First-principles data

We ran rev-vdW-DF2 on CH2CHCO* → CHCHCO* + H* on Ru(0001) (remark: not checked against measurements) and found that its ΔE_r (each adsorbed species calculated separately) is -0.36 eV.